Simulation summary

Within r²SCAN, Ni2InSb [P-6m2, No. 187] is found to have a volume of 17.1 Å³ per atom.
Within r²SCAN, Sc9Ti2Ta2C11 [P-1, No. 2] (remark: the magnetic order is undecided) is found to have a largest atomic moment of 0.05 μB, a magnetisation of 0.04 T and a size of the spin polarisation at Fermi level of 99 %.
Within r²SCAN+D4, Bi3Te2Se [P-3m1] is found to have a bulk modulus of 30 GPa.
The (100) surface of double perovskite Ba2ScTaO6 was studied in r²SCAN, where its surface energy equals 1.23 J/m².
Ca2Bi3SbO12 [P312] was studied in HSEsol, where its calculated band gap with spin-orbit coupling equals 3.23 eV, its density equals 6.74 g/cm³ and its energy above competing phases equals 43 meV/atom.
Within r²SCAN, Hf3CBi [Cmcm, No. 63] is found to have a calculated band gap of 0.00 eV.
Within r²SCAN+rVV10, chalcopyrite lithium indium ditelluride is found to have a formation energy of -0.75 eV per atom.
OsInGa2 [P-421m, No. 113] was studied in r²SCAN+rVV10, where its density equals 9.58 g/cm³, its energy above competing phases equals -2 meV/atom and its cohesive energy equals 4.53 eV/atom.
Within vdW-DF-cx, beta-gallium monosulfide is found to have a magnetic moment of 0.00 μB per atom.
The (111) surface of HfIn [Cmcm, No. 63] was studied in r²SCAN, where its surface energy equals 1.26 J/m².
Within GGA-PBEsol, Zr4Ni7Si8 [P-42m, No. 111] is found to have a shear modulus of 83 GPa and a Young's modulus of 215 GPa.
Within r²SCAN+rVV10, Na4P2Se6 [P-1, No. 2] is found to have a density of 3.45 g/cm³ and a cohesive energy of 3.16 eV/atom.
Within r²SCAN, MgSi2O5 [Pbcn, No. 60] is found to have a bulk modulus of 112 GPa.
The (001) surface of RbLiO [P4/nmm, No. 129] was studied in r²SCAN+rVV10, where its semilocal ionisation energy equals 1.30 eV and its semilocal electron affinity equals -1.19 eV.
Within r²SCAN+rVV10, Y2NiSiCl2 [P3m1] (remark: the magnetic order is undecided) is found to have a largest atomic moment of 0.09 μB, a magnetisation of 0.05 T and a size of the spin polarisation at Fermi level of 51 %.
Rb2Ge2SiO7 [P21, No. 4] was studied in r²SCAN+rVV10, where its formation energy equals -2.23 eV per atom.
Within r²SCAN, Ta2W4Mo3 [P4/nmm] is found to have an energy above competing phases of 0 meV/atom.
Within r²SCAN, Fe5Ge [P-3m1, No. 164] is found to have a formation energy of -0.05 eV per atom.
The (100) surface of Ru4Ta3O14 [P42/mnm, No. 136] was studied in r²SCAN, where its work function equals 6.06 eV.
Within DD-r²SCANH with spin-orbit coupling, strontium monoaluminate [P21, No. 4] is found to have an excess of the least direct gap over the band gap by DD-r2SCANH of 0.09 eV.
MoB2O6 [Pmn21, No. 31] was studied in r²SCAN+U+rVV10, where its shear modulus equals 31 GPa and its Young's modulus equals 68 GPa.
VWCoNiB2 [Pmn21, No. 31] was studied in r²SCAN, where its magnetic moment equals 0.00 μB per atom.
Mg23OsMo8O48 [P1] was studied in HSE, where its magnetic moment equals 0.00 μB per atom.
Within r²SCAN, CaNb2Ir2 [I4/mmm] is found to have an energy of the cheapest swap of two unlike atoms of 2.90 eV.